1. Be3Zn3Se5Te in P3m1: DFT-HSE06 calculated minimum direct energy gap 1.849 eV, directionally averaged hole effective mass (harmonic mean) 0.323 m_e
2. NaTlSe2 in R-3m: DFT-PBEsol (remark: doubtful: the gap is so narrow that the bands may be crossed or inverted) calculated minimum direct energy gap 0.220 eV